crystal & system & theory & remark & result \\
\hline
bare W(110) & reaction C4H9S* + NH3 → BuSH + NH2* at a full inhibitor layer of butanethiol (bound by BuSH → C4H9S* + ½ H2; 6.1 per nm²), 1.48 nm² cell & r²SCAN+rVV10 & - & Bader charge of the reacting S atom at the transition state -0.40 e; Bader charge of the reacting N atom at the transition state -1.26 e; Bader charge of the reacting H atom at the transition state 0.31 e \\
dried a-SiO2 with strained, exposed Si sites and 1.4 free OH/nm² & reaction [C4H9S]* + Ru(tmm)(CO)3 → [C4H9S]Ru(tmm)(CO)2* + CO (Ru(tmm)(CO)3 = tricarbonyl(trimethylenemethane)ruthenium) at a full inhibitor layer of butanethiol (bound by BuSH → C4H9S* + H*; 0.7 per nm²), lateral cell area: 1.45 nm² & r²SCAN+rVV10 & an unconfirmed saddle; one patch of a glass that a learned potential made; the slab has a lower form & Bader charge of the reacting S atom at the transition state -0.78 e; Bader charge of the reacting Ru atom at the transition state 0.84 e; Bader charge of the reacting C atom at the transition state 1.12 e \\
clean (111) facet of Pt & reaction C4H9S* + H2O → BuSH + OH* at a full inhibitor layer of butanethiol (bound by BuSH → C4H9S* + ½ H2; 5.4 per nm²), lateral cell area: 1.67 nm² & r²SCAN+rVV10 & the reference surface relaxed to a lower form & Bader charge of the reacting S atom at the transition state -0.06 e; Bader charge of the reacting O atom at the transition state -1.05 e; Bader charge of the reacting H atom at the transition state 0.21 e \\